Calculated properties

Compound	Space group	Theory	net magnetic moment μ [μ_B/atom]
RbBiCo₂O₅	Cmc2₁, #36	r2SCAN+rVV10	0.00